| Formula | System | Functional | Remark | C share of the CB edge [%] | Conduction band edge spin splitting (minority minus majority) [eV] |
|---|---|---|---|---|---|
| cubic BN (F-43m) with C on 3.12% of the B sites (2.7×10²¹ cm⁻³) | periodic array of neutral dopants, at the undoped r2SCAN lattice, site symmetry 3m, no spin-orbit coupling | r²SCAN | not checked against measurements | 6.2 | -0.234 |